DFT results

With CCSD(T)//PBE0-D3(BJ), we obtain for the gas-phase reaction PtHMe(cod) → Pt(cod) + CH4 (cod: 1,5-cyclooctadiene) (remark: not checked against measurements; the saddle lies below the separated products) a one-step enthalpic barrier at 298 K of 112.8 kJ/mol.
With PW6B95-D3(BJ)//ωB97X-D3(BJ), we obtain for the formation of MoO2Br and SiBrCl3 from MoO2Br2 and SiCl3 via gas-phase abstraction (remark: the same calculation in ωB97M-V missed its lab check on activation energies) a doublet TS enthalpy relative to isolated reactants (T = 298 K) of -16.9 kJ/mol.
With PBE0-D3(BJ), we obtain for the gas-phase reaction GeH3(tBu) → GeH4 + Me2C=CH2 (remark: not checked against measurements) a one-step enthalpic barrier at 298 K of 381.0 kJ/mol and a Δ‡S (one step, 298 K, 1 bar) of 3 J/(mol K).
With r2SCAN-D4//PBE0-D3(BJ), we obtain for the gas-phase reaction RhO2 → Rh + O2 (remark: the same calculation in ωB97M-V missed its lab check on main-group barriers; the saddle lies below the separated products) an enthalpy barrier at 298 K for one step of 311.6 kJ/mol.
With r2SCAN-D4//PBE0-D3(BJ), we obtain for the gas-phase reaction BH2(OiPr) → BH2(OH) + propene (remark: not checked against measurements) a one-step enthalpic barrier at 298 K of 222.3 kJ/mol.
With PW6B95-D3(BJ)//ωB97X-D3(BJ), we obtain for the gas-phase reaction SiCl(CH3)3 + Si(OOH)(OSiH3)3 → Si(CH3)3(OOSi(OSiH3)3) + HCl (second reactant: a molecular model of a hydroperoxide; surface modeled: silica) (remark: not checked against measurements) an enthalpy of activation at 298 K (singlet pathway, from separated reactants) of 98.0 kJ/mol.
With ωB97M-V//ωB97X-D3(BJ), we obtain for the gas-phase reaction MoOF4 + Si(CH3)(OSiH3)3 → Mo(OSi(OSiH3)3)(CH3)F4 (second reactant: a molecular model of a methyl; surface modeled: a low-k organosilicate) (remark: not checked against measurements) an enthalpy of activation at 298 K (singlet pathway, from separated reactants) of 202.7 kJ/mol.
Calculations on the gas-phase reaction Ta(NtBu)(NEtMe)3 + H2 → Ta(NtBu)H(NEtMe)2 + HNEtMe with r2SCAN-D4//PBE0-D3(BJ) (remark: not checked against measurements) yield a one-step barrier height in enthalpy at 298 K with respect to the free reactants of 93.6 kJ/mol.
With PBE0-D3(BJ)//ωB97X-D3(BJ), we obtain for the gas-phase abstraction pathway from VOCl3 + H to VOCl2 + HCl (remark: the same calculation in ωB97M-V missed its lab check on activation energies; a lower saddle may exist) a doublet TS enthalpy relative to isolated reactants (T = 298 K) of 6.5 kJ/mol.
With PBE0-D3(BJ), we obtain for the gas-phase reaction BH2(tBu) → BH3 + Me2C=CH2 (remark: the same calculation in ωB97M-V missed its lab check; the saddle lies below the separated products) a one-step enthalpic barrier at 298 K of 58.1 kJ/mol and a Δ‡S (one step, 298 K, 1 bar) of -15 J/(mol K).
Calculations on the gas-phase reaction MoO2Br2 + cyclo[CH2SiH2CH2SiH2] → MoO2(CH2SiH2CH2SiH2Br)Br (second reactant: a molecular model of a carbosilane ring of two Si; surface modeled: a low-k organosilicate) with ωB97M-V//ωB97X-D3(BJ) (remark: not checked against measurements) yield an enthalpy of activation at 298 K (singlet pathway, from separated reactants) of 116.8 kJ/mol.
Calculations on the gas-phase reaction WF6 + cyclo[OSiH2OSiH2OSiH2] → W(OSiH2OSiH2OSiH2F)F5 (second reactant: a molecular model of a siloxane ring of three Si; surface modeled: silica) with ωB97M-V//ωB97X-D3(BJ) (remark: not checked against measurements; part of the path wasn't followed, so the barrier may be higher) yield an enthalpy of activation at 298 K (singlet pathway, from separated reactants) of 67.9 kJ/mol.
With ωB97M-V//PBE0-D3(BJ), we obtain for the gas-phase reaction Si(nPr)(OMe)3 + HF → SiF(OMe)3 + C3H8 (remark: not checked against measurements; the barrier from the reactants' complex may be much higher) a one-step barrier height in enthalpy at 298 K with respect to the free reactants of 128.6 kJ/mol, a Gibbs free energy of activation at 298 K and 1 bar (one step, relative to separated reactants) of 177 kJ/mol, a Gibbs free energy of activation at 500 K and 1 bar (one step, relative to separated reactants) of 209 kJ/mol and a Gibbs free energy of activation at 700 K and 1 bar (one step, relative to separated reactants) of 240 kJ/mol.
With PBE0-D3(BJ)//ωB97X-D3(BJ), we obtain for the gas-phase reaction RuO4 + SiCl(OSiH3)3 → RuO3(OSi(OSiH3)3)Cl (second reactant: a molecular model of a chloride; surface modeled: silica) (remark: not checked against measurements) an enthalpy of activation at 298 K (singlet pathway, from separated reactants) of 124.0 kJ/mol.
Calculations on the protonolysis reaction SiCl4(g) + HI(g) → SiCl3I(g) + HCl(g) with PBE0-D3(BJ)//ωB97X-D3(BJ) (remark: the same calculation in ωB97M-V missed its lab check on activation energies) yield an enthalpy of activation at 298 K (singlet pathway, from separated reactants) of 158.0 kJ/mol.
With ωB97M-V//PBE0-D3(BJ), we obtain for the gas-phase reaction InH2(NMe2) → InH3 + MeN=CH2 (remark: not checked against measurements) a one-step enthalpic barrier at 298 K of 142.4 kJ/mol, a Gibbs free energy of activation at 298 K and 1 bar (one step) of 142 kJ/mol, a Gibbs free energy of activation at 500 K and 1 bar (one step) of 141 kJ/mol and a Gibbs free energy of activation at 700 K and 1 bar (one step) of 141 kJ/mol.